DFT results

According to PBE0@PBE, alpha-NaAlO2 (space group R-3m) (+1% uniaxial strain along [1-100], other dimensions held) has a computed smallest direct gap of 7.084 eV. At the revPBE level, Co3Pd3In2Sb2 (space group Pmm2, #25) shows a net moment of 0.26 μB per atom. According to r²SCAN, a 2D sheet of MoTe2 has an ionization potential of 5.06 eV. At the GGA-PBE level, Pb4C3Ge (space group P-43m, #215) shows a lowest optical phonon at the zone centre (negative if imaginary) of 54.60 cm⁻¹. According to HSE06@PBE, CdHgS2 (space group P3m1) (+2% uniaxial strain along [0001], other dimensions held) has a computed smallest direct gap of 1.073 eV. According to GGA-PBEsol, NbVO5 (space group Cm, #8) (ε_biax = +1.5% in the (001) plane) has a volume of 13.2 Å³ per atom. According to MACE-MPA-0 (machine-learned potential), WMoSi4 (space group I41/amd, #141) has an elastic constant C44 of 169.4 GPa, a Poisson's ratio (Hill average) of 0.223, a longitudinal speed of sound in a polycrystal of 8.118 km/s, a transverse speed of sound in a polycrystal of 4.846 km/s and an elastic Debye temperature of 670.0 K. According to GGA-PBE, Sr2ScSbO6 (space group I4/m, #87) (remark: doubtful) has a hole mass (harmonic mean over directions) of 1.984 m_e. According to PET-OMat-S (machine-learned potential), Cd3Hg2S2Te3 (space group Cm, #8) (ε_biax = -3% in the (001) plane) has an energy relative to the unstrained cell of 8.019 meV/atom and a mean in-plane stress, positive in tension of -1.365 GPa. According to PET-OMAD-S (machine-learned potential), Pt6TiSi2 (space group P-62m, #189) has a volume of 14.7 Å³ per atom. According to PET-OMat-S (machine-learned potential), ScGaN2 (space group P4/mmm, #123) (ε_biax = +3% in the (001) plane) has an energy relative to the unstrained cell of 19.02 meV/atom and a mean in-plane stress, positive in tension of 8.711 GPa. According to PET-OMat-S (machine-learned potential), TiMoRe2 (space group Fm-3m, #225) (ε_biax = -3% in the (110) plane) has an energy relative to the unstrained cell of 44.75 meV/atom and a mean in-plane stress, positive in tension of -16.56 GPa. At the PET-MAD-S 1.6 (machine-learned potential) level, HfVRe (space group Imma, #74) (sheared by +1.5% between the [001] and [100] axes) shows an energy relative to the unstrained cell of 0.686 meV/atom and a shear stress of 0.923 GPa. At the PBE+D3(BJ) level, Hf3Te4 (space group R-3m, #166) (ε_biax = -0.75% in the (0001) plane) shows a lattice constant a of 3.714 Å, a lattice constant c of 46.64 Å, a density of 9.350 g/cm³, a mean distance to the nearest neighbour of 2.837 Å, a shortest distance from Hf to its first shell of neighbours of 2.831 Å and a longest distance from Hf to its first shell of neighbours of 3.175 Å. At the GGA-PBE level, SnGe (space group P63mc, #186) (ε_biax = +1.2% in the (11-20) plane) shows a strain normal to the (11-20) plane of -0.668 %. According to GGA-PBE, Zr2TiN3 (space group C2/m, #12) has a shortest distance from N to its first shell of neighbours of 2.161 Å and a longest distance from N to its first shell of neighbours of 2.300 Å.